First-principles data

Formula & Symmetry & Case & Theory & Energy relative to the unstrained cell [meV/atom] & Uniaxial stress, positive in tension [GPa] \\
\hline
Co$_{3}$NiCu & R3m, No. 160 & +1.6% uniaxial deformation along [0001], cell otherwise fixed & SevenNet-0 (machine-learned potential) & 2.562 & 4.543 \\